With PBE, we obtain for Ag3CuSn2 (space group Immm) (remark: doubtful: it includes the strain energy of another functional's geometry) a heat of formation of 0.11 eV atom⁻¹.
Calculations on a sheet of Al3Ga5Te2Se2S4 with PBE yield a heat of formation of -0.60 eV atom⁻¹.
Calculations on VWTa2Ge2Si6 (space group I4mm) with PBEsol yield a heat of formation of -0.41 eV atom⁻¹.
With PBE+D3(BJ), we obtain for MgGeO2 (space group P21/m) a heat of formation of -1.68 eV atom⁻¹.
Calculations on Mg6SbAs3 (space group R-3m) with PET-OMat-S (machine-learned potential) yield a heat of formation of -0.40 eV atom⁻¹.
Calculations on Cs2FI (space group P4/mbm) with SevenNet-l3i5 (machine-learned potential) yield a heat of formation of -2.09 eV atom⁻¹.
Calculations on MgZn3S2Se2 (space group P3m1) with PBE yield a heat of formation of -0.87 eV atom⁻¹.
With PBE, we obtain for a sheet of BiSc3Se2TeS3 a heat of formation of -1.34 eV atom⁻¹.
With MACE-MPA-0 (machine-learned potential), we obtain for KSbS2 (space group C2/c) a heat of formation of -0.75 eV atom⁻¹.
With PBE, we obtain for MnFe2CoNi2 (space group P2/m) a heat of formation of -0.01 eV atom⁻¹.
Calculations on ordered Hf0.5Zr0.5Br1.5Cl2.5 (space group P1) with PET-MAD-S 1.6+D3(BJ) (machine-learned potential) yield a heat of formation of -2.03 eV atom⁻¹.
With LDA, we obtain for zinc-blende beryllium telluride (remark: doubtful: it includes the strain energy of another functional's geometry) a heat of formation of -0.22 eV atom⁻¹.
With SevenNet-l3i5 (machine-learned potential), we obtain for LuYIr6B4 (space group P6/mmm) a heat of formation of -0.68 eV atom⁻¹.
Calculations on CoNiAl2 (space group Pmm2) with PBE yield a heat of formation of -0.36 eV atom⁻¹.
With MACE-MPA-0 (machine-learned potential), we obtain for ZrSiO4 (space group I41/amd) a heat of formation of -3.28 eV atom⁻¹. As measured, it has a formation enthalpy of -2033.4 kJ/mol, or -3.5125 eV/atom (zircon).
With PBE+D3(BJ), we obtain for MoReS4 (space group Pmma) a heat of formation of -0.71 eV atom⁻¹.
Calculations on a sheet of TiSnS4 (space group C2/m) (1 layer) with LDA (remark: doubtful: it includes the strain energy of another functional's geometry) yield a heat of formation of -0.86 eV atom⁻¹.
Calculations on ordered Sc0.8Al0.1Ga0.1N (space group P-1) with LDA (remark: doubtful: it includes the strain energy of another functional's geometry) yield a heat of formation of -2.06 eV atom⁻¹.
Calculations on CuGaI4 (space group C2/m) with LDA (remark: doubtful: it includes the strain energy of another functional's geometry) yield a heat of formation of -0.60 eV atom⁻¹.
With PET-OMat-S (machine-learned potential), we obtain for Ti4Al3Si4Ge (space group C2) a heat of formation of -0.42 eV atom⁻¹.
Calculations on In4AlGa3S3Se5 (space group Pm) with LDA yield a heat of formation of -0.60 eV atom⁻¹.
Calculations on PdPtSTe (space group R3m) with rev-vdW-DF2 yield a heat of formation of -0.25 eV atom⁻¹.
With PBE, we obtain for CoNiGeSi (space group Pmm2) (remark: doubtful: it includes the strain energy of another functional's geometry) a heat of formation of -0.26 eV atom⁻¹.
With RPBE, we obtain for Tl3GeF7 (space group P4/mbm) (remark: doubtful: it includes the strain energy of another functional's geometry) a heat of formation of -2.11 eV atom⁻¹.